Computed values

Ta4InC2As (P-6m2), Si substituting for As, 1 in 4
functional: r2SCAN+SOC
remark: doubtful: it includes the strain energy of another functional's geometry
substitution energy: 0.35 eV

orthorhombic MgSiN2 (Pna21), Se substituting for N (site 2 of 2), 12.5% Se
functional: WC
net spin moment of the cell: 0.990 μB
largest spin moment on one atom: 0.300 μB

O3PbSn (C2/c, #15), N_O defect (site 1 of 3), 1 in 24
functional: GW (G₀W₀@r2SCAN)
calculated gap between filled and empty levels: 1.377 eV

Nb2PdSi2(101) (P4/mbm, #127), 12.7 Å film
functional: DFT-r2SCAN
mean distance to the nearest neighbour: 2.453 Å
distance between the film's outermost nuclei: 11.90 Å
shortest distance between two atoms: 2.334 Å

CN3Zr4(110) (P4/mmm, #123), 9.2 Å film
functional: DFT-r2SCAN
work function: 2.28 eV

NiY2Zn(110) (Fm-3m, #225), 9.7 Å film
functional: DFT-HSE06
remark: doubtful: it includes the strain energy of another functional's geometry
surface energy: 1.01 J/m2

alpha-Sn (Fd-3m, #227)
functional: r2SCAN+D3(BJ)
density of states within about 0.4 eV of the Fermi level: 0.056 states/eV per atom

Br2I4Rb2Tc(001) (C2/m, #12), 12.6 Å film
functional: MS-B86bl
remark: doubtful: it includes the strain energy of another functional's geometry
surface energy: 0.01 J/m2

Pb7Se6Te (C2/m, #12)
functional: MVS
hole mass (harmonic mean over directions): 0.135 m_e

WMo3Se6Te2 (Cm), As substituting for Se (site 1 of 3), 1 in 12
functional: DFT-HSE06
calculated widest gap near the Fermi level: 0.662 eV
calculated gap between filled and empty levels: 0.000 eV

HfS4Sn (Pmc21, #26)
functional: r2SCAN+D3(BJ)
hole mass (harmonic mean over directions): 0.806 m_e

GeMoZr(001) (Pnma, #62), 16.6 Å film
functional: r2SCAN+SOC
density of states within about 0.2 eV of the Fermi level: 0.546 states/eV per atom

B-Nb2O5 (C2/c, #15), Re_Nb defect, 1 in 8
functional: DFT-PBEsol
net spin moment of the cell: 2 μB

AgAu4Pd3Sn8 (P-3m1, #164), Ag_Au× defect (next to 1 Ag, 1 Pd and 6 Sn), 48-atom cell
functional: DFT-r2SCAN
density of states within about 0.4 eV of the Fermi level: 0.349 states/eV per atom

Pb3Se4Sn(100) (I4/mmm, #139), 15.2 Å film
functional: HISS
ionization energy: 4.44 eV

PbCdSn2S4 (Pm), sheet, 1 layer
functional: r2SCAN+rVV10
remark: doubtful
electron affinity: 2.86 eV

HfN(10-10) (P63/mmc, #194), 5.4 Å film
functional: rev-vdW-DF2
density of states within about 0.2 eV of the Fermi level: 0.478 states/eV per atom

BCaGe2Ru2 (P4/mmm, #123), Ca_Ru× defect, 24-atom cell, from the pure elements
functional: DFT-r2SCAN
formation energy: 2.76 eV

Al5CuRh4(110) (P4/mmm, #123), 8.4 Å film
functional: DFT-PBEsol
surface energy: 1.95 J/m2

RuRhNiAl3 (P4mm), Pb substituting for Al (next to 6 Al, 4 Ni and 4 Ru), 8.33% Pb
functional: N12
density of states within about 0.4 eV of the Fermi level: 0.343 states/eV per atom

BaAu2GeS2Se2 (P21212)
functional: DFT (LDA)
volume: 24.5 Å³/atom

B3V(11-20) (R-3m, #166), 5.8 Å film
functional: DFT-r2SCAN
mean distance to the nearest neighbour: 1.811 Å
distance between the film's outermost nuclei: 4.515 Å
shortest distance between two atoms: 1.648 Å

C2Ge6Si5Sn3 (P1, #1), Ga_Sn defect (next to 1 C), 1 in 6
functional: DFT-PBEsol
calculated gap between filled and empty levels: 0.000 eV

Hf2Mn3Ge (R-3m), neutral Mn vacancy, 24-atom cell, from the pure elements
functional: SevenNet-l3i5 (machine-learned potential)
formation energy: 1.83 eV